SiO2 on Si(001), Si atom (bonded to 1 F at 1.61 Å and 3 Si at 2.34 to 2.42 Å; bonded to the added F; 0.7 Å into the Si from the interface) at a Si dangling bond (backed by three Si, a model of the Pb1 centre) with added F (charge 0; at the interface) in a stack
functional: HSE06 ΔSCF
remark: atoms' shifts narrowly missed their lab check; one small model of the interface; the frozen core made Si's shifts 12% too large in test molecules
Si 2p XPS chemical shift from the mean binding energy inside the defect-free silicon: 1.24 eV

SiO2 on GaN(1-100), Si atom (bonded to 4 O at 1.59 to 1.85 Å; 2.7 Å from the defect's centre; 5.6 Å into the amorphous SiO2 from the interface) at an O vacancy (charge +2; 5.5 Å into the amorphous SiO2 from the interface) in a stack
functional: r²SCAN ΔSCF on HSE06 geometries
remark: atoms' shifts narrowly missed their lab check; one small model of the interface; the frozen core made Si's shifts 12% too large in test molecules
XPS binding-energy shift of Si 2p from the same atom's defect-free value: 2.47 eV

nitrided SiO2 on the polar faces of 4H-SiC, Si atom (bonded to 4 C at 1.79 to 1.96 Å; 1.8 Å from the defect's centre; 1.4 Å into the 4H-SiC from the interface at the C face (000-1) of 4H-SiC) at a C dangling bond (backed by three Si) (charge -1; 0.9 Å into the 4H-SiC from the interface at the C face (000-1) of 4H-SiC) in a stack
functional: PBEsol ΔSCF on HSE06 geometries
remark: atoms' shifts narrowly missed their lab check; one small model of the interface; the frozen core made Si's shifts 12% too large in test molecules
XPS binding-energy shift of Si 2p from the same atom's defect-free value: -0.87 eV
ΔE_B^initial(Si 2p) vs. the same atom without the defect: -0.84 eV
final-state term of ΔE_B(Si 2p) relative to the same atom in the defect-free model: -0.03 eV

amorphous SiO2 between TaN(001) electrodes with 4.0 more O per nm², Si atom (bonded to 3 O at 1.63 to 1.65 Å and 1 Si at 2.41 Å; 1.5 Å from the defect's centre; 3.0 Å into the amorphous SiO2 from the electrode's outer plane) at an O vacancy (3.9 Å into the amorphous SiO2 from the electrode's outer plane) in a stack
functional: r²SCAN ΔSCF
remark: atoms' shifts narrowly missed their lab check; one small model of the interface; the shift's zero is unsure by a few tenths of an eV; the frozen core made Si's shifts 12% too large in test molecules
E_B(Si 2p) − ⟨E_B⟩(Si 2p in defect-free amorphous SiO₂, 3–5.5 Å from the metal): -1.03 eV

Si3N4 on the polar faces of Al0.25Ga0.75N, Si atom (bonded to 1 H at 1.51 Å and 3 N at 1.68 to 1.78 Å; 2.3 Å from the defect's centre; 2.1 Å into the amorphous Si3N4 from the interface at the metal face (0001) of Al0.25Ga0.75N) at interstitial H (charge +1; 1.8 Å into the amorphous Si3N4 from the interface at the metal face (0001) of Al0.25Ga0.75N) in a stack
functional: r²SCAN ΔSCF on HSE06 geometries
remark: atoms' shifts narrowly missed their lab check; one small model of the interface; includes a wider rearrangement of the stack; a bond of the stack has broken; the frozen core made Si's shifts 12% too large in test molecules
Si 2p core-electron binding energy shift (ΔCEBE), zeroed at the interior average of the amorphous Si₃N₄ film without the defect: -0.82 eV

interface model of orthorhombic Hf₀.₅Zr₀.₅O₂(100) on a-SiO₂, Si atom (bonded to 3 O at 1.62 to 1.63 Å and 1 Si at 2.40 Å; 1.2 Å from the defect's centre; 2.9 Å into the amorphous SiO2 from the interface) at an O vacancy (charge 0; 1.9 Å into the amorphous SiO2 from the interface) in a stack
functional: r²SCAN ΔSCF on HSE06 geometries
remark: atoms' shifts narrowly missed their lab check; one small model of the interface; the alloy is an ordered stand-in; the frozen core made Si's shifts 12% too large in test molecules
XPS binding-energy shift of Si 2p from the same atom's defect-free value: -0.55 eV

monoclinic ZrO2 [P21/c], Cl on O's site next to Si on Zr's site, charge +1, on the O site with 3 Zr at 2.05 to 2.16 Å, atom: Si with 5 O at 1.71 to 1.86 Å and 1 Cl at 2.32 Å, part of the defect
functional: HSE06 ΔSCF on r²SCAN geometries
remark: such values missed their lab check; the frozen core may make Si's shifts 10 to 20% too large
Si 2p XPS chemical shift vs. Si on the Zr site (q = 0): 0.34 eV

Si₀.₅Ge₀.₅(001) channel strained to Si with HfO₂/SiO₂ as gate dielectric, Si atom (bonded to 1 H at 1.63 Å, 3 Ge at 2.36 to 2.53 Å and 1 Si at 2.37 Å; bonded to the added H; 6.2 Å into the Si0.5Ge0.5 from the Si0.5Ge0.5/SiO2 interface at the channel's upper face) at interstitial H (charge -1; 7.2 Å into the Si0.5Ge0.5 from the Si0.5Ge0.5/SiO2 interface at the channel's upper face) in a stack
functional: HSE06 ΔSCF
remark: atoms' shifts narrowly missed their lab check; one small model of the interface; the alloy is an ordered stand-in; the frozen core made Si's shifts 12% too large in test molecules
ΔBE(Si 2p) vs. the interior average of defect-free Si₀.₅Ge₀.₅: -0.41 eV

Si(001) with an overlayer of HfSiO₄, Si atom (bonded to 3 O at 1.62 to 1.65 Å and 1 Si at 2.39 Å; 1.2 Å from the defect's centre; 6.1 Å into the amorphous HfSiO4 from the interface) at an O vacancy (charge 0; 5.7 Å into the amorphous HfSiO4 from the interface) in a stack
functional: PBEsol ΔSCF on HSE06 geometries
remark: atoms' shifts narrowly missed their lab check; one small model of the interface; the frozen core made Si's shifts 12% too large in test molecules
XPS binding-energy shift of Si 2p from the same atom's defect-free value: -0.52 eV
ΔE_B^initial(Si 2p) vs. the same atom without the defect: -0.10 eV
final-state term of ΔE_B(Si 2p) relative to the same atom in the defect-free model: -0.42 eV

a-Al₂O₃-coated a-SiO₂, Si atom (bonded to 4 O at 1.61 to 1.66 Å; bonded to the added O; 1.7 Å into the amorphous SiO2 from the interface) at interstitial O (charge -2; 0.4 Å into the amorphous SiO2 from the interface) in a stack
functional: r²SCAN ΔSCF on HSE06 geometries
remark: atoms' shifts narrowly missed their lab check; one small model of the interface; includes a wider rearrangement of the stack; atoms move off their sites; a lower structure may be missing; the frozen core made Si's shifts 12% too large in test molecules
XPS binding-energy shift of Si 2p from the same atom's defect-free value: -0.80 eV

β-Si₃N₄ [P6₃/m], silicon–hafnium complex (Si_{N}–Hf_{Si}), charge +3, on the N site with 3 Si at 1.73 to 1.74 Å, atom: Si with 3 N at 1.72 to 1.81 Å, 1.7 Å from the defect
functional: HSE06 ΔSCF on r²SCAN geometries
remark: such values missed their lab check; the frozen core may make Si's shifts 10 to 20% too large
Si 2p binding energy shift with respect to the pristine bulk: 0.22 eV

zincblende GaP [F-43m], hydrogen–silicon complex (Hᵢ–Si_{Ga}), charge 0, atom: Si with 1 H at 1.54 Å and 4 P at 2.28 to 2.61 Å, part of the defect
functional: r²SCAN ΔSCF
remark: such values missed their lab check; one k-point can split like atoms by about 0.3 eV; the frozen core may make Si's shifts 10 to 20% too large
Si 2p XPS chemical shift vs. Si on the Ga site (q = +1): -0.84 eV
Si 2p initial-state CLS vs. Si_Ga (q = +1): -0.87 eV
final-state component of the Si 2p CLS (vs. Si_Ga with q = +1): 0.03 eV

diamond cubic Si, nickel–aluminum complex (Niᵢ–Al_{Si}), charge -1, atom: Si with 3 Si at 2.34 to 2.38 Å, 1 Ni at 2.37 Å and 1 Al at 2.48 Å, 2.4 Å from the defect
functional: PBEsol ΔSCF on r²SCAN geometries
remark: such values missed their lab check; one k-point can split like atoms by about 0.3 eV; the frozen core may make Si's shifts 10 to 20% too large
Si 2p binding energy shift with respect to the pristine bulk: -0.67 eV

amorphous SiO2 on monolayer MoS2, Si atom (bonded to 3 O at 1.63 to 1.65 Å and 1 Si at 2.43 Å; 1.4 Å from the defect's centre; 7.1 Å into the amorphous SiO2 from the interface) at an O vacancy (charge 0; 7.6 Å into the amorphous SiO2 from the interface) in a stack
functional: HSE06 ΔSCF on HSE06+D3(BJ) geometries
remark: atoms' shifts narrowly missed their lab check; one small model of the interface; the frozen core made Si's shifts 12% too large in test molecules
XPS binding-energy shift of Si 2p from the same atom's defect-free value: -0.64 eV

SiO2 on Si3N4, Si atom (bonded to 3 N at 1.75 to 1.79 Å and 1 Si at 2.42 Å; 1.5 Å from the defect's centre; 0.5 Å into the amorphous Si3N4 from the interface) at an O vacancy (charge -1; spin moment 1 μB; 0.3 Å into the amorphous Si3N4 from the interface) in a stack
functional: r²SCAN ΔSCF on HSE06 geometries
remark: atoms' shifts narrowly missed their lab check; one small model of the interface; the mean of any spin-split line; the carrier is trapped on other atoms nearby; the frozen core made Si's shifts 12% too large in test molecules
XPS binding-energy shift of Si 2p from the same atom's defect-free value: -1.16 eV

SiO₂/Si₀.₅Ge₀.₅(001) strained to Si, Si atom (bonded to 2 Si at 2.31 to 2.34 Å and 1 Ge at 2.44 Å; 0.0 Å from the defect's centre; 0.7 Å into the Si0.5Ge0.5 from the interface) at a Si dangling bond (backed by two Si and one Ge, a centre of the Pb family) (charge -1; 0.7 Å into the Si0.5Ge0.5 from the interface) in a stack
functional: HSE06 ΔSCF
remark: atoms' shifts narrowly missed their lab check; one small model of the interface; the alloy is an ordered stand-in; the frozen core made Si's shifts 12% too large in test molecules
ΔBE(Si 2p) vs. the interior average of defect-free Si₀.₅Ge₀.₅: -1.45 eV

Si(001)/SiO₂/ZrO₂ stack, Si atom (bonded to 1 O at 1.68 Å and 3 Si at 2.39 to 2.49 Å; 1.3 Å from the defect's centre; 0.3 Å into the Si from the Si/SiO2 interface at the channel's upper face) at an O vacancy (charge 0; 0.1 Å into the amorphous SiO2 from the Si/SiO2 interface at the channel's upper face) in a stack
functional: r²SCAN ΔSCF on HSE06 geometries
remark: atoms' shifts narrowly missed their lab check; one small model of the interface; the frozen core made Si's shifts 12% too large in test molecules
Si 2p XPS chemical shift from the mean binding energy inside the defect-free silicon: 1.36 eV

HfSiO4 [I41/amd], vacancy of O next to interstitial H, charge -3, atom: Si with 1 H at 1.75 Å, 3 O at 1.76 to 1.79 Å and 1 Hf at 2.52 Å, 1.2 Å from the defect
functional: r²SCAN ΔSCF
remark: such values missed their lab check; the frozen core may make Si's shifts 10 to 20% too large
Si 2p binding energy shift with respect to the pristine bulk: -3.23 eV
initial-state Si 2p binding-energy shift with respect to the pristine crystal: -2.33 eV
ΔE_B(Si 2p) due to final-state effects (vs. the pristine host): -0.90 eV

coherently strained Si₀.₅Ge₀.₅ on (001) silicon, Si atom (bonded to 4 Si at 2.34 to 2.35 Å; 2.6 Å from the defect's centre; 7.5 Å into the Si from the interface) at interstitial H (charge -1; 7.3 Å into the Si from the interface) in a stack
functional: HSE06 ΔSCF
remark: atoms' shifts narrowly missed their lab check; one small model of the interface; the frozen core made Si's shifts 12% too large in test molecules
XPS binding-energy shift of Si 2p from the same atom's defect-free value: -0.51 eV

Si(001) with an overlayer of Si₃N₄, Si atom (bonded to 3 Si at 2.37 to 2.43 Å; 3.6 Å from the defect's centre; 9.3 Å into the Si from the other interface) at a Si vacancy (charge -2; 9.3 Å into the Si from the interface) in a stack
functional: PBEsol ΔSCF on HSE06 geometries
remark: atoms' shifts narrowly missed their lab check; one small model of the interface; the frozen core made Si's shifts 12% too large in test molecules; not converged with the cell's size
Si 2p XPS chemical shift from the mean binding energy inside the defect-free silicon: -0.90 eV
initial-state contribution to the Si 2p core-level shift relative to the mean line position inside the defect-free Si: -0.69 eV

ZrSiO4 [I41/amd], vacancy of O next to interstitial H, charge -1, atom: Si with 3 O at 1.68 to 1.70 Å, 1.4 Å from the defect
functional: r²SCAN ΔSCF
remark: such values missed their lab check; the frozen core may make Si's shifts 10 to 20% too large
Si 2p binding energy shift with respect to the pristine bulk: -1.75 eV
initial-state Si 2p binding-energy shift with respect to the pristine crystal: -0.93 eV
ΔE_B(Si 2p) due to final-state effects (vs. the pristine host): -0.82 eV

Si(001) with an overlayer of Si₄O₅N₂, Si atom (bonded to 1 H at 1.67 Å and 4 Si at 2.34 to 2.47 Å; bonded to the added H; 6.5 Å into the Si from the interface) at interstitial H (charge -1; 7.4 Å into the Si from the interface) in a stack
functional: r²SCAN ΔSCF on HSE06 geometries
remark: atoms' shifts narrowly missed their lab check; one small model of the interface; the frozen core made Si's shifts 12% too large in test molecules
XPS binding-energy shift of Si 2p from the same atom's defect-free value: -0.46 eV

commensurate Si on Si₀.₇₅Ge₀.₂₅(001), Si atom (bonded to 3 Si at 2.35 to 2.37 Å and 1 Ge at 2.40 Å; 2.4 Å from the defect's centre; 7.6 Å into the Si0.75Ge0.25 from the other interface) at interstitial H (charge -1; 7.7 Å into the Si0.75Ge0.25 from the interface) in a stack
functional: r²SCAN ΔSCF on HSE06 geometries
remark: atoms' shifts narrowly missed their lab check; one small model of the interface; the frozen core made Si's shifts 12% too large in test molecules
XPS binding-energy shift of Si 2p from the same atom's defect-free value: -0.32 eV

B3 AlAs, hydrogen–silicon complex (Hᵢ–Si_{Al}), charge 0, atom: Si with 1 H at 1.55 Å and 4 As at 2.39 to 2.84 Å, part of the defect
functional: HSE06 ΔSCF on r²SCAN geometries
remark: such values missed their lab check; one k-point can split like atoms by about 0.3 eV; the frozen core may make Si's shifts 10 to 20% too large
Si 2p XPS chemical shift vs. Si on the Al site (q = +1): -0.74 eV

Hf0.5Zr0.5O2/SiO2 on Si(001), Si atom (bonded to 1 O at 1.70 Å and 2 Si at 2.42 to 2.43 Å; 0.0 Å from the defect's centre; 0.1 Å into the Si from the Si/SiO2 interface at the channel's lower face) at a Si dangling bond (backed by two Si and one O) (charge -1; 0.1 Å into the Si from the Si/SiO2 interface at the channel's lower face) in a stack
functional: r²SCAN ΔSCF on HSE06 geometries
remark: atoms' shifts narrowly missed their lab check; one small model of the interface; the frozen core made Si's shifts 12% too large in test molecules
Si 2p XPS chemical shift from the mean binding energy inside the defect-free silicon: -0.50 eV

Si(001) with an overlayer of Al₂O₃, Si atom (bonded to 1 O at 1.63 Å and 3 Si at 2.35 to 2.43 Å; 3.5 Å from the defect's centre; 0.7 Å into the Si from the interface) at an O vacancy with added 2 H (charge +2; 1.0 Å into the amorphous Al2O3 from the interface) in a stack
functional: PBEsol ΔSCF on HSE06 geometries
remark: atoms' shifts narrowly missed their lab check; one small model of the interface; includes a wider rearrangement of the stack; the passivant doesn't stay bonded at the defect; the frozen core made Si's shifts 12% too large in test molecules
Si 2p XPS chemical shift from the mean binding energy inside the defect-free silicon: 0.74 eV
initial-state contribution to the Si 2p core-level shift relative to the mean line position inside the defect-free Si: 0.48 eV
final-state relaxation part of the Si 2p chemical shift vs. the average line inside defect-free silicon: 0.26 eV

C [Fd-3m], Al on C's site next to Si on C's site, charge +1, atom: Si with 3 C at 1.79 Å and 1 Al at 2.22 Å, part of the defect
functional: HSE06 ΔSCF on r²SCAN geometries
remark: such values missed their lab check; one k-point can split like atoms by about 0.3 eV; the frozen core may make Si's shifts 10 to 20% too large
Si 2p XPS chemical shift vs. Si on the C site (q = 0): 1.79 eV

4H-SiC [P63mc], interstitial C next to interstitial F, 4H polytype, charge -3, atom: Si with 5 C at 1.82 to 1.98 Å, 2.0 Å from the defect
functional: HSE06 ΔSCF on r²SCAN geometries
remark: such values missed their lab check; the frozen core may make Si's shifts 10 to 20% too large
silicon 2p core-electron binding energy minus its value at the same site in the defect-free lattice: -1.46 eV
Si 2p core-level binding energy shift relative to the average over Si sites in the perfect crystal: -1.44 eV

ZrHfO₄ [Pc], silicon–carbon complex (Si_{Hf}–C_{O}), polar orthorhombic phase, Hf and Zr in alternate (001) planes, charge +2, on the O site with 2 Hf at 2.12 to 2.24 Å and 2 Zr at 2.15 to 2.26 Å, atom: Si with 4 O at 1.69 to 1.90 Å and 1 C at 1.87 Å, part of the defect
functional: HSE06 ΔSCF on r²SCAN geometries
remark: such values missed their lab check; the frozen core may make Si's shifts 10 to 20% too large
Si 2p XPS chemical shift vs. Si on the Hf site (q = 0): -0.53 eV

zincblende InP, silicon–carbon complex (Si_{In}–C_{P}), charge 0, atom: Si with 1 C at 1.87 Å and 3 P at 2.35 Å, part of the defect
functional: r²SCAN ΔSCF
remark: such values missed their lab check; one k-point can split like atoms by about 0.3 eV; the frozen core may make Si's shifts 10 to 20% too large
Si 2p XPS chemical shift vs. Si on the In site (q = +1): -0.42 eV
Si 2p initial-state CLS vs. Si_In (q = +1): -0.48 eV
final-state component of the Si 2p CLS (vs. Si_In with q = +1): 0.06 eV

SiO₂/Si₀.₇₅Ge₀.₂₅(001) strained to Si, Si atom (bonded to 3 O at 1.63 to 1.65 Å and 1 Si at 2.47 Å; 1.4 Å from the defect's centre; 5.9 Å into the amorphous SiO2 from the other interface) at an O vacancy (charge 0; 5.6 Å into the amorphous SiO2 from the interface) in a stack
functional: r²SCAN ΔSCF on HSE06 geometries
remark: atoms' shifts narrowly missed their lab check; one small model of the interface; the alloy is an ordered stand-in; the frozen core made Si's shifts 12% too large in test molecules; includes this model's interface dipole
ΔBE(Si 2p) vs. the interior average of defect-free Si₀.₇₅Ge₀.₂₅: 3.64 eV

zinc-blende GaAs [F-43m], Se on As's site next to Si on As's site, charge 0, atom: Si with 4 Ga at 2.37 to 2.38 Å, part of the defect
functional: HSE06 ΔSCF on r²SCAN geometries
remark: such values missed their lab check; one k-point can split like atoms by about 0.3 eV; the frozen core may make Si's shifts 10 to 20% too large
Si 2p XPS chemical shift vs. Si on the Ga site (q = +1): -2.76 eV